Computed values

According to DFT-r2SCAN, amorphous In17Si29Se54 (at.%) (remark: a learned potential made the glass) has a static dielectric constant ε0 of 13.9.
According to DFT-r2SCAN, amorphous Si47H36N17 (2.160 g/cc) (remark: a learned potential made the glass) has a static dielectric constant ε0 of 9.15.
At the DFT-r2SCAN level, amorphous (HfO2)0.4(ZrO2)0.4(BaO)0.2 (remark: a learned potential made the glass) shows a static dielectric constant ε0 of 18.9.
At the DFT-r2SCAN level, amorphous Ge8Sb20Te15Se57 (at.%) (remark: a learned potential made the glass) shows a static dielectric constant ε0 of 19.6.
According to DFT-r2SCAN, amorphous Si50B30Ca10Mg10 oxynitride with 30% N (remark: a learned potential made the glass) has a static dielectric constant ε0 of 6.30.
At the DFT-r2SCAN level, amorphous (La2O3)0.649(HfO2)0.198(Ta2O5)0.09(Y2O3)0.063 (remark: a learned potential made the glass) shows a static dielectric constant ε0 of 26.5.
According to DFT-r2SCAN, amorphous (GeO2)0.72(TiO2)0.12(HfO2)0.1(TeO2)0.06 (remark: a learned potential made the glass) has a static dielectric constant ε0 of 8.45.
At the DFT-r2SCAN level, amorphous Ge33Te21Se34S12 (at.%) (remark: a learned potential made the glass) shows a static dielectric constant ε0 of 12.2.
According to DFT-r2SCAN, amorphous (La2O3)0.371(TiO2)0.485(Nb2O5)0.144 (remark: a learned potential made the glass) has a static dielectric constant ε0 of 25.0.
According to DFT-r2SCAN, amorphous Al82La10Y8 oxynitride with 7% N (remark: a learned potential made the glass) has a static dielectric constant ε0 of 11.3.
At the DFT-r2SCAN level, amorphous Ge46As11Se31S12 (at.%) (remark: a learned potential made the glass) shows a static dielectric constant ε0 of 19.1.
According to DFT-r2SCAN, amorphous (In2O3)0.58(ZnO)0.319(Ga2O3)0.101 (remark: a learned potential made the glass) has a static dielectric constant ε0 of 15.7.
According to DFT-r2SCAN, amorphous (TiO2)0.71(SiO2)0.29 (remark: a learned potential made the glass) has a static dielectric constant ε0 of 17.7.
According to DFT-r2SCAN, amorphous (SnO2)0.477(In2O3)0.163(HfO2)0.279(ZnO)0.081 (remark: a learned potential made the glass) has a static dielectric constant ε0 of 16.6.
At the DFT-r2SCAN level, amorphous (Ta2O5)0.613(HfO2)0.319(Nb2O5)0.067 (remark: a learned potential made the glass) shows a static dielectric constant ε0 of 18.8.
At the DFT-r2SCAN level, amorphous In95Sn5 oxide (remark: a learned potential made the glass) shows a static dielectric constant ε0 of 17.5.
According to DFT-r2SCAN, amorphous In20Ge24Te56 (at.%) (remark: a learned potential made the glass) has a static dielectric constant ε0 of 25.1.
At the DFT-r2SCAN level, amorphous Si80B11Al9 oxynitride with 41% N (remark: a learned potential made the glass) shows a static dielectric constant ε0 of 5.72.
At the DFT-r2SCAN level, amorphous (HfO2)0.734(La2O3)0.209(Y2O3)0.057 (remark: a learned potential made the glass) shows a static dielectric constant ε0 of 21.0.
According to DFT-r2SCAN, amorphous (HfO2)0.3(TeO2)0.7 (remark: a learned potential made the glass) has a static dielectric constant ε0 of 17.1.
According to DFT-r2SCAN, amorphous (Ta2O5)0.17(ZrO2)0.292(HfO2)0.269(SiO2)0.269 (remark: a learned potential made the glass) has a static dielectric constant ε0 of 14.0.
According to DFT-r2SCAN, amorphous Si80Ca20 oxide (remark: a learned potential made the glass) has a static dielectric constant ε0 of 5.59.
At the DFT-r2SCAN level, amorphous (Ta2O5)0.818(PbO)0.182 (remark: a learned potential made the glass) shows a static dielectric constant ε0 of 17.5.
According to DFT-r2SCAN, amorphous (SiO2)0.56(MgO)0.32(BaO)0.12 (remark: a learned potential made the glass) has a static dielectric constant ε0 of 7.33.
At the DFT-r2SCAN level, amorphous (In2O3)0.446(Ga2O3)0.339(SnO2)0.214 (remark: a learned potential made the glass) shows a static dielectric constant ε0 of 14.8.
At the DFT-r2SCAN level, amorphous (ZrO2)0.391(Ta2O5)0.183(TiO2)0.367(GeO2)0.059 (remark: a learned potential made the glass) shows a static dielectric constant ε0 of 21.4.
At the DFT-r2SCAN level, amorphous (Al2O3)0.508(HfO2)0.413(Y2O3)0.079 (remark: a learned potential made the glass) shows a static dielectric constant ε0 of 11.8.
At the DFT-r2SCAN level, amorphous Ga35Al27Si20Sn18 oxide (remark: a learned potential made the glass) shows a static dielectric constant ε0 of 10.0.
At the DFT-r2SCAN level, amorphous In39Si26Sn26Zn9 oxide (remark: a learned potential made the glass) shows a static dielectric constant ε0 of 12.7.
According to DFT-r2SCAN, amorphous (In2O3)0.4(Ga2O3)0.267(SnO2)0.333 (remark: a learned potential made the glass) has a static dielectric constant ε0 of 14.9.
At the DFT-r2SCAN level, melt-quenched amorphous Hf-Zr-Si-Al-O-N (cation ratio Hf:Zr:Si:Al = 77:9:8:6, N/(N+O) = 0.22) (remark: a learned potential made the glass) shows a static dielectric constant ε0 of 20.3.
At the DFT-r2SCAN level, amorphous (Ta2O5)0.653(SrO)0.347 (remark: a learned potential made the glass) shows a static dielectric constant ε0 of 17.0.